{"compound": "gaseous nBu", "system": "name: butyl radical", "method": "ωB97X-D3(BJ)", "least positive CH2 fragment charge (Hirshfeld) [e]": -0.01, "maximum Hirshfeld group charge q_max(CH2) [e]": 0.01, "CH3 group charge (Hirshfeld) [e]": 0.00, "lowest net spin Nα − Nβ on one CH2 group (Hirshfeld partitioning)": 0.01, "Hirshfeld spin pop. per CH2 group (max)": 0.85, "Hirshfeld spin population on the CH3 group": 0.00}